Computed values

At the ωB97M-V//r2SCAN+rVV10 level, the reaction [C5H13O2Si]* + Hf(NMe2)4 → NMe2* + [C5H13O2Si]Hf(NMe2)3* (Hf(NMe2)4 = tetrakis(dimethylamido)hafnium) at a full inhibitor layer of trimethoxy(propyl)silane (bound by Si(nPr)(OMe)3 + H* → SiC5H13O2* + CH4O; 2.3 per nm²) on hydroxylated monoclinic ZrO2(-111) with 4.5 bridging OH nm⁻² (1.33 nm² periodic slab model) (remark: not checked against measurements; from a constrained structure, not a true saddle) shows a transition-state energy (relative to the separated reactants) of 2.89 eV and an activation barrier (from the adsorbed state) of 3.64 eV. According to ωB97M-V//ωB97X-D3(BJ), gaseous Ta(SH)4 (name: tetrakis(sulfanyl)tantalum) (remark: a ground state's spin is unsure; spin-contaminated) has a change in the anion's energy on relaxing from the neutral's geometry of -0.25 eV. According to BEEF-vdW on rev-vdW-DF2 geometries, an ordered monolayer of the thiol C18H38S (R-SH → RS* + H*, R = octadecyl, H* on a surface anion) on clean AlN(10-10) (4.32 molecules/nm², 2 per cell) (remark: this kind of calculation missed its lab check; such changes were mostly too negative) has a change in work function on coating (the step in the vacuum level, with no band bending) of -0.37 eV. At the r2SCAN+rVV10 level, cation-codoped polar orthorhombic ZrO2 containing Sr (3.12% of cation sites) and Mo (3.12% of cation sites) (stress-free, Zr30SrMoO64 SQS supercell, one configuration) shows a mean Bader charge of Sr of 1.59 e, a mean Bader charge of Zr of 2.69 e, a mean Bader charge of Mo of 2.85 e and a mean Bader charge of O of -1.33 e. At the r2SCAN meta-GGA level, a substitutional O impurity at the N site paired with the O interstitial in β-trisilicon tetranitride (charge q = -1, host site N (CN 3, d(N–Si) = 1.73 Å)) shows a Bader charge of Si (one atom 3.8 Å from the defect's centre) of 3.10 e, a Bader charge of N (mean over 3 atoms 4.6 Å from the defect's centre) of -2.30 e, a Bader charge of N (mean over 2 atoms 4.7 Å from the defect's centre) of -2.32 e, a Bader charge of N (one atom 5.0 Å from the defect's centre) of -2.32 e and a Bader charge of N (one atom 5.5 Å from the defect's centre) of -2.26 e. At the transition-state theory on r2SCAN+rVV10 level, bis(cyclopentadienyl)dimethylhafnium adsorbed on a full inhibitor layer of pyridine (bound by pyridine → C5H4N* + ½ H2; 4.7 per nm²), less one molecule per cell, on clean W(110) (1.48 nm² periodic slab model) (remark: not checked against measurements; with estimated vibrations) shows a Arrhenius activation energy of molecular desorption (250 °C) of 1.14 eV, a log10 of the prefactor of molecular desorption in s⁻¹ (250 °C) of 17.8, a log10 of the rate constant of molecular desorption in s⁻¹ (150 °C) of 4.2, a log10 of the rate constant of molecular desorption in s⁻¹ (250 °C) of 6.8 and a log10 of the rate constant of molecular desorption in s⁻¹ (350 °C) of 8.6. At the ωB97M-V//ωB97X-D3(BJ) level, the ligand-exchange pathway from MoF5 + AlH3 to MoHF4 + AlH2F in the gas phase (remark: not checked against measurements) shows a reaction enthalpy at 298 K of -102.3 kJ/mol, a Gibbs energy of reaction at 100 °C and 1 bar of -106.5 kJ/mol, a Gibbs energy of reaction at 200 °C and 1 bar of -108.0 kJ/mol, a Gibbs energy of reaction at 300 °C and 1 bar of -109.5 kJ/mol and a Gibbs energy of reaction at 400 °C and 1 bar of -111.0 kJ/mol. According to scalar-relativistic r2SCAN, an isolated system of one neutral germanium atom and one neutral palladium atom (different orbitals for different spins, lowest state found) has an expectation value of S² (0.7 Å apart) of 2.01, an expectation value of S² (0.8 Å apart) of 2.01, an expectation value of S² (0.9 Å apart) of 2.02, an expectation value of S² (1 Å apart) of 2.09, an expectation value of S² (1.1 Å apart) of 2.01 and an expectation value of S² (1.2 Å apart) of 2.01. According to rev-vdW-DF2, Mo(NH)Br2* → Mo(HBr)NBr* on the Mo/N-terminated β-Mo2N(001) surface (remark: this method puts whole depositions too far uphill) has a reaction energy (each species adsorbed separately) of 1.75 eV. At the LC-ωPBE-D3(BJ)/SMD//B3LYP-D4 level, the aqueous Ge(SiH3)(OH)2-SiH3 + F⁻ reaction (Ge–Si cleavage, SiGe cluster model) (2 additional explicit water molecules, 1 M etchant, direct pathway without an adduct, not the lowest path found) (remark: this method missed its lab check; rough, as a constrained structure stands in for a saddle; ωB97M-V's barriers for Ge and SiGe are far above those from measured etch rates) shows a Gibbs energy barrier at 25 °C (largest rise from the reactants or any minimum reached first) of 125.4 kJ/mol. According to rev-vdW-DF2//r2SCAN+rVV10, the reaction Br* + H* → HBr(g) (recombinative desorption) at facing atoms of two dimer rows (Ge-Br and Ge-H) on Si(001) 2×1 surface without co-adsorbates (2.36 nm² simulation cell) (remark: r2SCAN+rVV10 missed its lab check on barriers; a bare dimer is flat rather than buckled in some state; a state with two lone dangling bonds may have a lower, spin-polarized form; no saddle was found) has an activation barrier of 1.48 eV. At the DFT (PBEsol) level, S on a lattice site in hcp ruthenium metal (remark: this method missed its lab check) shows a relaxation volume of 0.9 Å³, a slope of the formation energy with tensile biaxial strain in the (001) plane of 16 meV/% and a slope of the formation energy with tensile strain under uniaxial stress along [100] of 6 meV/%. At the ωB97M-V/SMD//B3LYP-D4 with no outer waters level, aqueous [Zr(NO3)(OH)(H2O)5]²⁺ (dodecahedral, singlet, ligand bound by 2 O; ligand, in any protonation state: nitrate) shows a lowest Wiberg bond order from Zr to the ligand's O of 0.30, a highest Wiberg bond order from Zr to the ligand's O of 0.37, a Wiberg bond order from Zr to hydroxide of 0.98, a lowest Wiberg bond order from Zr to water of 0.31 and a highest Wiberg bond order from Zr to water of 0.40. At the r2SCAN+rVV10 level, the reaction NH3(g) → N(surface) + 3/2 H2(g) on clean Al(111) surface after uptake of 14.5 N atoms/nm² (in-plane supercell area: 0.83 nm2) (remark: this method missed its lab check; a rebuilt layer, which a real surface needn't reach) shows a mean reaction energy (from zero up to this coverage) of -1.23 eV. At the r2SCAN+rVV10 level, the etch step (*O)2SiF2 + CF2(g) → (*O)SiF2-CF2-*O (CF2 inserting into the Si-O back bond; once the site has reacted with 1 HF) on silanol-terminated alpha-cristobalite SiO2 (101) surface, 4.9 OH nm⁻², all single silanols (in-plane supercell area: 1.63 nm2) shows a Si-C distance at the transition state (a bond that the reaction forms) of 1.91 Å, a O-C distance at the transition state (a bond that the reaction forms) of 1.69 Å, a Si-O distance at the transition state (a bond that the reaction breaks) of 1.80 Å and a lower bound on the transition state's imaginary frequency of 184 cm-1. According to r2SCAN+rVV10, the reaction Si-N + HCl → Si-Cl + H-N of one molecule with one Si-N bond in amorphous SiCN:H dielectric whose H atomic fraction is 39% (represented by Si36N22C28H54) (at one 1.77 Å bond picked as typical, with the attacked Si bonded to 3 N and 1 C, and the leaving N to 3 Si at angles of 118° and 122° to the bond, in the product) (remark: the glass is a bond-switching model) has a distance from the attacked Si to the leaving N of 3.47 Å, a distance from the attacked Si to the molecule's Cl of 2.11 Å, a distance from the molecule's Cl to the transferred H of 4.16 Å and a distance from the leaving N to the transferred H of 1.02 Å.